Q: What does r²SCAN give for Co<sub>5</sub>Fe<sub>4</sub>Ge(510) [No. 12]?
A: The surface energy is 2.40 J/m2.